Computed values

We ran rev-vdW-DF2 on the band of the bend of OH bonded to two Hf (mixed with the antisymmetric Hf-O stretch of O bonded to three Hf; the 3rd highest in wavenumber of 5 such; one mode per cell) at the reacting site after the step O-HfCl3* + H2O → O-HfCl2(OH)* + HCl (earlier: HfCl4 binds at O-H and loses Cl as HCl) on hydroxylated m-HfO₂(1̄11) surface (OH coverage: 2.3 nm⁻² terminal, 2.3 nm⁻² bridging) (1.3 nm² cell) (remark: such values missed their lab check in r2SCAN+rVV10; the product may have lower forms) and found that its harmonic wavenumber is 656 cm⁻¹. We ran r2SCAN+rVV10 on the band of the bend of SiH bonded to three Si (4 modes per cell) at the reacting site after the step H* + H* → H2(g) (with one atom from each of two neighbouring top atoms that aren't dimerised (SiH-H and SiH-H); each site atom also has an outer H) on Si(001)-(2×1):H surface (2.4 nm² cell) (remark: the product may have lower forms) and found that its harmonic band position averaged over modes with intensities as weights is 628 cm⁻¹ and its harmonic frequency ω of the deuterated analog (D for H) is 462 cm⁻¹. We ran DFT (PBEsol) on the band of the rock of CH3 bonded to N (mixed with the antisymmetric deformation of CH3 bonded to N; the highest in wavenumber of 3 such; 2 modes per cell) at the reacting site before the step O-H* + O-Hf(C5H5)(NMe2)2* → (O)2Hf(C5H5)(NMe2)* + HNMe2 (earlier: HfCp(NMe2)3 binds at O-H and loses NMe2 as HNMe2) on a-SiO₂ terminated by OH at an areal density of 4.1 nm⁻² (1.5 nm² cell) (remark: such values missed their lab check in r2SCAN+rVV10; one small patch, and a learned potential made the glass) and found that its harmonic band position averaged over modes with intensities as weights is 1237 cm⁻¹. When the (C_N–P_Si) defect complex in beta-silicon nitride (charge 0, C1 symmetry, local vibrational mode: the highest of 2) is calculated with RPBE at r2SCAN's lattice (remark: may lie within the host's longitudinal optical band), the harmonic wavenumber is 1161 cm⁻¹.